Calculated properties

formula  system  method  remark  ΔE_ads (negative means binding) [eV]
TiCl4 on hydroxylated m-HfO2(-111) (2.3 terminal OH, 2.3 bridging OH, 2.3 H2O per nm²)  molecular adsorption, coverage 0.76 nm⁻²  RPA@PBEsol//r²SCAN+rVV10  not checked against measurements; partly dissociated, with a bond stretched by over 18%; a bond of the surface opens  -2.02